Relaxed structures from a DFT study of these cases:
- Co in place of one Cu atom in the top plane of the Cu(100) surface
- Co in place of one Cu atom 1.8 Å below the Cu(100) surface
- Co in place of one Cu atom 3.6 Å below the Cu(100) surface
- Co in place of one Cu atom 5.4 Å below the Cu(100) surface

They can include metastable forms, forms that only their symmetry keeps from distorting, and reference structures, such as a clean host or a free molecule. Many lattices were held, and may come from another functional. Learned potentials proposed many of the starting structures, and made any amorphous part.

A slab (1 Co and 62 Cu atoms, net moment 1.6 μB), relaxed in rev-vdW-DF2 with the first 18 atoms held:
63
Lattice="7.6515 0 0 0 7.6515 0 0 0 24.3" pbc="T T F"
Cu 1.275 1.275 5.5
Cu 3.826 1.275 5.5
Cu 6.376 1.275 5.5
Cu 1.275 3.826 5.5
Cu 3.826 3.826 5.5
Cu 6.376 3.826 5.5
Cu 1.275 6.376 5.5
Cu 3.826 6.376 5.5
Cu 6.376 6.376 5.5
Cu 0 0 7.303
Cu 2.55 0 7.303
Cu 5.101 0 7.303
Cu 0 2.55 7.303
Cu 2.55 2.55 7.303
Cu 5.101 2.55 7.303
Cu 0 5.101 7.303
Cu 2.55 5.101 7.303
Cu 5.101 5.101 7.303
Cu 1.275 1.275 9.108
Cu 3.827 1.275 9.109
Cu 6.376 1.276 9.11
Cu 1.275 3.827 9.109
Cu 3.827 3.827 9.11
Cu 6.376 3.826 9.111
Cu 1.276 6.376 9.11
Cu 3.826 6.376 9.111
Cu 6.376 6.376 9.109
Cu 0.001 0.001 10.919
Cu 2.55 0.001 10.918
Cu 5.101 0.001 10.919
Cu 0.001 2.55 10.918
Cu 2.55 2.551 10.913
Cu 5.101 2.55 10.918
Cu 0.001 5.101 10.919
Cu 2.55 5.101 10.918
Cu 5.101 5.101 10.919
Cu 1.278 1.279 12.727
Cu 3.823 1.279 12.726
Cu 6.376 1.277 12.725
Cu 1.278 3.823 12.726
Cu 3.823 3.824 12.726
Cu 6.376 3.824 12.724
Cu 1.277 6.377 12.725
Cu 3.824 6.377 12.724
Cu 6.376 6.377 12.722
Cu 0.002 0.002 14.526
Cu 5.101 0.002 14.526
Cu 2.551 2.551 14.542
Cu 5.106 2.551 14.54
Cu 7.649 2.551 14.541
Cu 0.002 5.101 14.526
Cu 2.551 5.106 14.54
Cu 5.101 5.101 14.525
Cu 2.551 7.649 14.541
Co 6.377 6.378 16.239
Cu 1.274 1.275 16.293
Cu 3.83 1.276 16.292
Cu 6.376 1.26 16.298
Cu 1.275 3.831 16.292
Cu 3.83 3.831 16.291
Cu 6.377 3.845 16.298
Cu 1.259 6.377 16.297
Cu 3.845 6.377 16.298

A slab (1 Co and 62 Cu atoms, net moment 1.2 μB), relaxed in rev-vdW-DF2 with the first 18 atoms held:
63
Lattice="7.6515 0 0 0 7.6515 0 0 0 24.3" pbc="T T F"
Cu 1.275 1.275 5.5
Cu 3.826 1.275 5.5
Cu 6.376 1.275 5.5
Cu 1.275 3.826 5.5
Cu 3.826 3.826 5.5
Cu 6.376 3.826 5.5
Cu 1.275 6.376 5.5
Cu 3.826 6.376 5.5
Cu 6.376 6.376 5.5
Cu 0 0 7.303
Cu 2.55 0 7.303
Cu 5.101 0 7.303
Cu 0 2.55 7.303
Cu 2.55 2.55 7.303
Cu 5.101 2.55 7.303
Cu 0 5.101 7.303
Cu 2.55 5.101 7.303
Cu 5.101 5.101 7.303
Cu 1.276 1.276 9.107
Cu 3.826 1.275 9.109
Cu 6.376 1.276 9.107
Cu 1.275 3.826 9.109
Cu 3.826 3.826 9.107
Cu 6.377 3.826 9.109
Cu 1.276 6.376 9.107
Cu 3.826 6.377 9.109
Cu 6.376 6.376 9.107
Cu 0 0 10.911
Cu 2.547 0 10.916
Cu 5.105 0 10.916
Cu 0 2.547 10.916
Cu 2.549 2.549 10.912
Cu 5.103 2.549 10.912
Cu 0 5.105 10.916
Cu 2.549 5.103 10.912
Cu 5.103 5.103 10.912
Cu 1.271 1.271 12.724
Cu 3.826 1.276 12.713
Cu 6.381 1.271 12.724
Cu 1.276 3.826 12.713
Cu 3.826 3.826 12.708
Cu 6.376 3.826 12.713
Cu 1.271 6.381 12.724
Cu 3.826 6.376 12.713
Cu 6.381 6.381 12.724
Co 0 0 14.527
Cu 2.542 0 14.508
Cu 5.11 0 14.508
Cu 0 2.542 14.508
Cu 2.554 2.554 14.514
Cu 5.098 2.554 14.514
Cu 0 5.11 14.508
Cu 2.554 5.098 14.514
Cu 5.098 5.098 14.514
Cu 1.269 1.27 16.249
Cu 6.382 1.269 16.249
Cu 1.27 6.382 16.249
Cu 6.382 6.382 16.249
Cu 3.826 1.277 16.259
Cu 1.277 3.826 16.259
Cu 3.826 3.826 16.272
Cu 6.375 3.826 16.259
Cu 3.826 6.375 16.259

A slab (1 Co and 62 Cu atoms, net moment 1 μB), relaxed in rev-vdW-DF2 with the first 18 atoms held:
63
Lattice="7.6515 0 0 0 7.6515 0 0 0 24.3" pbc="T T F"
Cu 1.275 1.275 5.5
Cu 3.826 1.275 5.5
Cu 6.376 1.275 5.5
Cu 1.275 3.826 5.5
Cu 3.826 3.826 5.5
Cu 6.376 3.826 5.5
Cu 1.275 6.376 5.5
Cu 3.826 6.376 5.5
Cu 6.376 6.376 5.5
Cu 0 0 7.303
Cu 2.55 0 7.303
Cu 5.101 0 7.303
Cu 0 2.55 7.303
Cu 2.55 2.55 7.303
Cu 5.101 2.55 7.303
Cu 0 5.101 7.303
Cu 2.55 5.101 7.303
Cu 5.101 5.101 7.303
Cu 1.276 1.276 9.103
Cu 3.825 1.276 9.107
Cu 6.377 1.276 9.107
Cu 1.276 3.825 9.107
Cu 3.826 3.826 9.109
Cu 6.376 3.826 9.109
Cu 1.276 6.377 9.107
Cu 3.826 6.376 9.109
Cu 6.377 6.377 9.109
Cu 0.007 0.007 10.915
Cu 2.546 0.006 10.914
Cu 5.103 0.003 10.913
Cu 0.006 2.546 10.914
Cu 2.546 2.546 10.913
Cu 5.102 2.549 10.912
Cu 0.003 5.103 10.913
Cu 2.549 5.102 10.912
Cu 5.102 5.102 10.91
Co 1.276 1.276 12.688
Cu 3.813 1.277 12.707
Cu 6.389 1.277 12.708
Cu 1.277 3.813 12.707
Cu 3.826 3.826 12.708
Cu 6.377 3.826 12.709
Cu 1.277 6.389 12.708
Cu 3.826 6.377 12.709
Cu 6.377 6.377 12.71
Cu 0.011 0.011 14.501
Cu 2.542 0.011 14.5
Cu 5.102 0.006 14.507
Cu 0.011 2.542 14.5
Cu 2.542 2.542 14.5
Cu 5.102 2.546 14.507
Cu 0.006 5.102 14.507
Cu 2.546 5.102 14.506
Cu 5.102 5.102 14.511
Cu 1.277 1.277 16.277
Cu 3.818 1.276 16.259
Cu 6.385 1.276 16.259
Cu 1.276 3.818 16.259
Cu 3.824 3.824 16.252
Cu 6.378 3.825 16.252
Cu 1.276 6.385 16.259
Cu 3.824 6.378 16.252
Cu 6.378 6.379 16.252

A slab (1 Co and 62 Cu atoms), relaxed in rev-vdW-DF2 with the first 18 atoms held:
63
Lattice="7.6515 0 0 0 7.6515 0 0 0 24.3" pbc="T T F"
Cu 1.275 1.275 5.5
Cu 3.826 1.275 5.5
Cu 6.376 1.275 5.5
Cu 1.275 3.826 5.5
Cu 3.826 3.826 5.5
Cu 6.376 3.826 5.5
Cu 1.275 6.376 5.5
Cu 3.826 6.376 5.5
Cu 6.376 6.376 5.5
Cu 0 0 7.303
Cu 2.55 0 7.303
Cu 5.101 0 7.303
Cu 0 2.55 7.303
Cu 2.55 2.55 7.303
Cu 5.101 2.55 7.303
Cu 0 5.101 7.303
Cu 2.55 5.101 7.303
Cu 5.101 5.101 7.303
Cu 1.268 1.268 9.112
Cu 3.826 1.275 9.107
Cu 6.383 1.268 9.112
Cu 1.275 3.826 9.107
Cu 3.826 3.826 9.102
Cu 6.377 3.826 9.107
Cu 1.268 6.384 9.112
Cu 3.826 6.377 9.107
Cu 6.384 6.384 9.112
Co 0 0 10.897
Cu 2.532 0 10.9
Cu 5.119 0 10.9
Cu 0 2.533 10.9
Cu 2.549 2.55 10.901
Cu 5.102 2.55 10.901
Cu 0 5.119 10.9
Cu 2.549 5.102 10.901
Cu 5.102 5.102 10.901
Cu 1.266 1.266 12.687
Cu 3.826 1.274 12.693
Cu 6.386 1.266 12.687
Cu 1.274 3.826 12.693
Cu 3.826 3.826 12.702
Cu 6.377 3.826 12.693
Cu 1.266 6.386 12.687
Cu 3.826 6.378 12.693
Cu 6.386 6.386 12.687
Cu 0 0.001 14.505
Cu 2.549 0 14.497
Cu 5.103 0.001 14.497
Cu 0 2.549 14.497
Cu 2.546 2.546 14.496
Cu 5.106 2.546 14.496
Cu 0 5.103 14.496
Cu 2.546 5.106 14.496
Cu 5.106 5.106 14.496
Cu 3.826 3.826 16.244
Cu 1.276 1.277 16.254
Cu 3.826 1.278 16.25
Cu 6.375 1.277 16.254
Cu 1.277 3.827 16.25
Cu 6.374 3.827 16.25
Cu 1.276 6.376 16.254
Cu 3.826 6.375 16.25
Cu 6.376 6.376 16.254
